Calculated properties

DFT-PBEsol run on MoIr₃Al₂ (110) (space group P4/mmm), 12.2 Å thick finished: density of states N(E) averaged over approximately E_F ± 0.2 eV = 0.532 states/eV per atom
DFT-PBEsol run on NbMn₂S₆, O_S (next to 1 Mn and 2 Nb) in a sheet, sublattice concentration 1/18 (remark: doubtful: the cells may be in different spin or electronic states, so their differences needn't come from the stated change) finished: E_vac − E_F = 5.62 eV